1T-TaSe$_{2}$ was studied in r²SCAN+rVV10, where its volume-specific absorption cross-section σ$_{abs}$/V of a small sphere in H₂O (400–700 nm) equals 24 μm²/μm³ and its volume-specific absorption cross-section σ$_{abs}$/V of a small sphere in H₂O (700–1350 nm) equals 5.9 μm²/μm³. Within DFT-r2SCAN, Mg5Pd4Pt [P4/mmm] is found to have a volume-specific absorption cross-section σ$_{abs}$/V of a small sphere in H₂O (400–700 nm) of 28 μm²/μm³ and a volume-specific absorption cross-section σ$_{abs}$/V of a small sphere in H₂O (700–1350 nm) of 3.4 μm²/μm³. Within DFT-r2SCAN, NaAtO$_{3}$ [Pnma] is found to have a closest At–O contact distance of 1.92 Å and a closest Na–O contact distance of 2.32 Å. Ca2NpTcN5 [Cmc21] was studied in DFT-r2SCAN, where its electron effective mass equals 1.90 m0. Ag5AsSe4 [P1] was studied in r²SCAN+rVV10, where its mean Bader atomic volume of silver equals 20.0 Å^3, its mean Bader atomic volume of arsenic equals 21.4 Å^3 and its mean Bader atomic volume of selenium equals 25.3 Å^3. Ag2Te2S [C2/m] was studied in r²SCAN+rVV10, where its modulus of rigidity equals 7.6 GPa, its Young's modulus E equals 21.9 GPa, its lateral contraction ratio ν equals 0.43, its density equals 6.25 g/cm³, its bulk modulus of elasticity equals 51.6 GPa and its universal anisotropy index (5G_V/G$_{R}$ + K$_{V}$/K$_{R}$ − 6) equals 2.4. Within DFT-HSE06, Hg$_{2}$PuCl$_{8}$ [P$\bar{1}$] is found to have a calculated lowest direct bandgap of 2.19 eV. Ti2Nb4Ge5 [Ibam] was studied in DFT-r2SCAN, where its average QTAIM charge of Ti equals 1.11 e, its average QTAIM charge of Nb equals 0.85 e and its average QTAIM charge of Ge equals -1.12 e. YSc6Zr [P-6m2] was studied in DFT-r2SCAN, where its modulus of rigidity equals 32.9 GPa, its Young's modulus E equals 82.9 GPa, its lateral contraction ratio ν equals 0.26, its density equals 3.65 g/cm³, its bulk modulus of elasticity equals 57.5 GPa and its universal anisotropy index (5G_V/G$_{R}$ + K$_{V}$/K$_{R}$ − 6) equals 0.05. Within DFT-r2SCAN, FeNiGa [P3m1] is found to have a net magnetic moment μ of 0.99 μB/atom. Within r²SCAN+rVV10, C11H11N3O [P21] is found to have an occupation n_2p per C atom of 2.7, a barycentre of the filled part of the C 2p band referenced to the valence band edge E$_{v}$ of -5.31 eV, an occupation n_1s per H atom of 0.6, a barycentre of the filled part of the H 1s band referenced to the valence band edge E$_{v}$ of -6.42 eV, an occupation n_2p per O atom of 4.7 and a barycentre of the filled part of the O 2p band referenced to the valence band edge E$_{v}$ of -3.80 eV. Within DFT-r2SCAN, RhNpRuO$_{6}$ [P$\bar{3}$1c] is found to have a formation energy per atom of -1.89 eV/atom. Within DFT-r2SCAN, ScNbSi [I4/mmm] is found to have a D(E$_{F}$) of 0.76 per eV per atom. Li$_{6}$MgCl$_{8}$ Suzuki phase was studied in DFT-r2SCAN, where its energy offset between the first and second valence bands equals 0.00 eV. Within DFT-r2SCAN, Ba3LaCd4 [P4/mmm] is found to have a ρλ along the worst axis of 47.3 ×10⁻¹⁶ Ω m² and a degree of transport spin polarisation of -13 %. clinopyroxene SrMnGe$_{2}$O$_{6}$ was studied in DFT-HSE06, where its largest unsigned sphere-projected magnetic moment among manganese sites equals 4.26 μB. Within DFT-r2SCAN, MnZn$_{2}$Ga [P4/mmm] is found to have a C$_{11}$ of 145 GPa, a C$_{12}$ of 59.2 GPa, a C$_{13}$ of 61.5 GPa, a C$_{33}$ of 161 GPa, a C$_{44}$ of 64.1 GPa and a C$_{66}$ of 63.8 GPa. SnH5C2PO3 [Cc] was studied in r²SCAN+rVV10, where its effective hole mass for density of states calculations equals 9.2 m0, its hole effective density of states (Nv) at 300 K equals 7e+20 per cm³ and its energy offset between the first and second valence bands equals 0.00 eV. Within DFT-r2SCAN, YMgAl [Imma] is found to have an interband part of Im ε(ω) at a photon energy of 3 eV of 13 and an interband part of Im ε(ω) at a photon energy of 5 eV of 5.8. LaYO$_{2}$Br$_{2}$ [P4mm] was studied in r²SCAN+rVV10 shifted to the HSE06 gap, where its RI at 589 nm (polarization ⊥ c) equals 2.07 and its index of refraction along c at a wavelength of 589 nm equals 2.00. ZnMnAl$_{4}$Se$_{8}$ [P$\bar{4}$] was studied in r²SCAN+rVV10, where its m$_{e}$* in the ab plane equals 0.77 m0 and its m$_{e}$* along c equals 0.86 m0. Rb$_{2}$Ag$_{2}$NpS$_{4}$ [C2/m] was studied in r²SCAN+rVV10, where its calculated lowest direct bandgap equals 1.09 eV and its calculated band gap including spin-orbit coupling equals 0.92 eV. Within DFT-r2SCAN, K$_{2}$Sc$_{2}$As$_{2}$O [I4/mmm] is found to have a K$_{0}$ of 44 GPa. Within r²SCAN+rVV10, BaSrAuN [Cmcm] is found to have a modulus of rigidity of 21.5 GPa, a Young's modulus E of 56.3 GPa, a lateral contraction ratio ν of 0.31, a density of 7.26 g/cm³, a bulk modulus of elasticity of 48.8 GPa and a universal anisotropy index (5G_V/G$_{R}$ + K$_{V}$/K$_{R}$ − 6) of 0.40.